Within PBE+D3, K<sub>2</sub>ClBr in No. 123 (remark: without LO-TO splitting) is found to have a top optical phonon of 133 cm⁻¹.